DFT results

When a Zn atom (bonded to 4 O; 2.42 Å from the defect) (the lower in coupling of 2 such) at an O vacancy holding two H (charge +2; as one H on metal and a hydroxyl; the missing O was bonded to 2 Ga and 1 Zn; nearest metals Ga at 1.8 Å, Zn at 1.9 Å, Ga at 2.4 Å, In at 2.8 Å and Zn at 3.6 Å) in amorphous InGaZnO4 (cooled at 270 K/ps) is calculated with HSE06 on r2SCAN geometries (remark: such values missed their lab check; a learned potential made the glass; includes a lasting rearrangement of the glass), the quadrupole coupling C_Q of ⁶⁷Zn is -14.8 MHz.

When a Zn atom (bonded to 4 O; 2.09 Å from the defect) at an O vacancy (charge 0; the missing O was bonded to 1 Ga and 3 Zn; nearest metals Zn at 2.1 Å, Zn at 2.1 Å, Zn at 2.5 Å, Ga at 2.6 Å and Ga at 3.1 Å) in In-Ga-Zn oxide (amorphous, 1:3:6 metal atomic ratio) is calculated with LAK on r2SCAN geometries (remark: such values missed their lab check; a learned potential made the glass), the quadrupole coupling C_Q of ⁶⁷Zn is 41.5 MHz.

When a Zn atom (bonded to 5 O at 1.96 to 2.42 Å) in amorphous In-Ga-Zn oxide (In:Ga:Zn = 2:1:1) (defect-free, quenched sample 4) is calculated with r2SCAN with semicore states (remark: such values missed their lab check; a learned potential made the glass), the quadrupole coupling C_Q of ⁶⁷Zn is 36.1 MHz.

When a Zn atom (bonded to 4 O; 2.59 Å from the defect) at interstitial H (charge -1; as a hydroxyl; nearest metals Zn at 2.6 Å, In at 2.7 Å, In at 2.7 Å, Zn at 2.9 Å and In at 2.9 Å) in In-Ga-Zn oxide (amorphous, 2:1:2 metal atomic ratio) is calculated with HSE06 on r2SCAN geometries (remark: such values missed their lab check; a learned potential made the glass; it may ionize in a larger cell; metals trap two of the electrons, and in HSE06 such forms are almost never as stable as charge +1), the quadrupole coupling C_Q of ⁶⁷Zn is 31.5 MHz.

When a Zn atom (bonded to 4 O at 1.95 to 2.06 Å) in In-Ga-Zn oxide (amorphous, 1:1:4 metal atomic ratio) (undefected host, quenched structure no. 1) is calculated with r2SCAN (remark: such values missed their lab check; a learned potential made the glass; the sign means little, as η is near 1), the quadrupole coupling C_Q of ⁶⁷Zn is 11.5 MHz and the field-gradient asymmetry η is 0.98.

We ran r2SCAN on a Zn atom (bonded to 5 O; to 4 O without the defect; 2.73 Å from the defect) at interstitial H (charge -1; as H on metal; nearest metals Zn at 1.7 Å, Zn at 1.9 Å, In at 2.5 Å, Zn at 2.6 Å and Zn at 2.7 Å) in amorphous ternary oxide containing indium and zinc in a mole ratio of 1 to 5 (remark: such values missed their lab check; a learned potential made the glass; usually not the lowest form at this charge) and found that its quadrupole coupling C_Q of ⁶⁷Zn is 23.7 MHz and its field-gradient asymmetry η is 0.13.

We ran LAK on r2SCAN geometries on a Zn atom (bonded to 5 O; 2.47 Å from the defect) at an O vacancy holding two H (charge +2; as one H on metal and a hydroxyl; the missing O was bonded to 2 In and 1 Ga; nearest metals Ga at 1.7 Å, In at 2.1 Å, Zn at 3.2 Å, In at 3.3 Å and Zn at 3.4 Å) in In-Ga-Zn oxide (amorphous, 5:1:6 metal atomic ratio) (remark: such values missed their lab check; a learned potential made the glass) and found that its quadrupole coupling C_Q of ⁶⁷Zn is -22.2 MHz.

When a Zn atom (bonded to 4 O at 1.94 to 2.10 Å) in In-Ga-Zn oxide (amorphous, 3:1:2 metal atomic ratio) (undefected host, quenched structure no. 4) is calculated with r2SCAN (remark: such values missed their lab check; a learned potential made the glass), the quadrupole coupling C_Q of ⁶⁷Zn is 16.2 MHz and the field-gradient asymmetry η is 0.75.

When a Zn atom (bonded to 4 O at 1.91 to 1.99 Å) in In-Ga-Zn oxide (amorphous, 5:1:3 metal atomic ratio) (undefected host, quenched structure no. 1) is calculated with r2SCAN with semicore states (remark: such values missed their lab check; a learned potential made the glass), the quadrupole coupling C_Q of ⁶⁷Zn is -14.4 MHz.

When a Zn atom (bonded to 4 O; 2.90 Å from the defect) at interstitial H (charge +1; as a hydroxyl; nearest metals Zn at 2.5 Å, In at 2.6 Å, In at 2.6 Å, Zn at 2.6 Å and Zn at 2.9 Å) in amorphous ternary oxide containing indium and zinc in a mole ratio of 1 to 1 is calculated with r2SCAN (remark: such values missed their lab check; a learned potential made the glass; includes a lasting rearrangement of the glass), the quadrupole coupling C_Q of ⁶⁷Zn is -23.5 MHz and the field-gradient asymmetry η is 0.55.

When a Zn atom (bonded to 3 O; to 4 O without the defect; 1.73 Å from the defect) at an O vacancy holding one H (charge -1; as H on metal; the missing O was bonded to 2 In and 2 Ga; nearest metals In at 1.5 Å, Zn at 1.7 Å, In at 2.3 Å, Ga at 2.8 Å and Ga at 3.7 Å) in In-Ga-Zn oxide (amorphous, 4:2:3 metal atomic ratio) is calculated with HSE06 on r2SCAN geometries (remark: such values missed their lab check; a learned potential made the glass; metals trap two of the electrons, and in HSE06 such forms are almost never as stable as charge +1; the sign means little, as η is near 1), the quadrupole coupling C_Q of ⁶⁷Zn is 20.8 MHz.

When a Zn atom (bonded to 4 O; 3.47 Å from the defect) at interstitial H (charge -1; as H on metal; nearest metals Ga at 1.6 Å, Ga at 2.5 Å, Zn at 2.8 Å, Zn at 2.9 Å and Zn at 3.4 Å) in In-Ga-Zn oxide (amorphous, 1:3:2 metal atomic ratio) is calculated with r2SCAN (remark: such values missed their lab check; a learned potential made the glass; usually not the lowest form at this charge; includes a lasting rearrangement of the glass), the quadrupole coupling C_Q of ⁶⁷Zn is -18.9 MHz and the field-gradient asymmetry η is 0.66.